First-principles data

gaseous Ag(iPrCp) by ωB97M-V//PBE0-D3(BJ) -> ground-state spin multiplicity 1
HF/HCl-induced Si–O scission in Si(OSiH$_3$)(OH)$_2$-OSiH$_3$ (a cluster mimicking SiO$_2$) in aqueous medium, reactants plus 3 explicit H2O, preformed etchant complex conc. 1 M, associative mechanism by ωB97M-V/SMD//B3LYP-D4 (remark: this method missed its lab check; in ωB97M-V/SMD it lies below a neighboring minimum, so is no barrier from that side) -> G$_{rel}$ of the 2nd TS (H transfer, 25 °C, reference: reactants at infinite separation) 38.6 kJ mol⁻¹, TS3 free energy referenced to the free reactants (H transfer, 25 °C) 36.8 kJ mol⁻¹
decomposition of surface-bound CNC(CH₃)(O)NC to surface-bound CNC(CH₃)NC and oxygen adatom on Rh(111) by RPBE//rev-vdW-DF2 (remark: not checked against measurements) -> reaction energy at infinite separation of the adsorbed species -1.54 eV
diamond (C), Ga$_\text{C}$, total spin moment of 1 μB in the 0 charge state and 0 μB in the -1 charge state by DD-r2SCAN + one-dimensional multiphonon theory with HSE06 coupling (remark: from an extrapolated curve; other routes probably dominate; such values missed their lab check badly, and real capture can be far faster) -> direct multiphonon hole capture cross-section at 300 K, charge state -1 3.2e-17 cm²